Mo(C6H6)2 on Mo(321) / optB88-vdW//rev-vdW-DF2 (remark: the same calculation in rev-vdW-DF2 missed its lab check; an adsorbate's ring lies on the surface, and has nearly left its metal) / adsorbate binding energy (negative = attractive) -5.04 eV
SiMe4 adsorbed on bare monoclinic HfO2(001), coverage 0.95 per nm², intact / r2SCAN+rVV10 (remark: not checked against measurements; the surface is metastable, as it has a lower form) / electronic adsorption energy ΔE_ads, exothermic negative -0.67 eV
InMe3 adsorbed on 4H-SiC(000-1), with one H on each top C atom, coverage 1.02 per nm², intact / RPBE-D3//r2SCAN+rVV10 (remark: not checked against measurements) / electronic adsorption energy ΔE_ads, exothermic negative -0.57 eV
O2 adsorbed on Rh(211) precovered with hexafluoroacetylacetonate at 1.7 per nm², 1.78 nm² cell, hfac: hexafluoroacetylacetonate / RPBE//rev-vdW-DF2 (remark: the same calculation in rev-vdW-DF2 missed its lab check on clean surfaces; the layer has a lower arrangement that the search missed; the search may have missed a lower arrangement of the layer) / adsorbate binding energy (negative = attractive) -1.25 eV
AlCl3* on Al/Ni-terminated NiAl(110) precovered with 3.2 CH2CHCH2/nm², 0.94 nm² cell / RPBE//rev-vdW-DF2 (remark: the same calculation in rev-vdW-DF2 missed its lab check on clean surfaces) / adsorbate binding energy (negative = attractive) -0.27 eV / shift in adsorption energy vs. the clean surface (positive if weaker) 0.51 eV
ZnEt2 adsorbed on β-Si3N4(0001) with 6.0 Cl and 6.0 NH per nm², coverage 0.67 per nm², intact / rev-vdW-DF2//r2SCAN+rVV10 (remark: not checked against measurements; at best metastable, as a reacted form is lower in r2SCAN+rVV10) / electronic adsorption energy ΔE_ads, exothermic negative -0.36 eV
CO on OH/H-terminated GaAs(110), one OH per top Ga and one H per top As, coverage 0.74 per nm², intact / ωB97M-V//r2SCAN+rVV10 (remark: not checked against measurements; the surface is metastable, as it has a lower form; at best metastable, as a reacted form is lower in r2SCAN+rVV10) / electronic adsorption energy ΔE_ads, exothermic negative -0.18 eV
Al(CH3)2Cl* on Al/Co-terminated CoAl(110) precovered with 6.6 CO/nm², 0.91 nm² cell / rev-vdW-DF2 (remark: this method missed its lab check on clean surfaces) / adsorbate binding energy (negative = attractive) -1.03 eV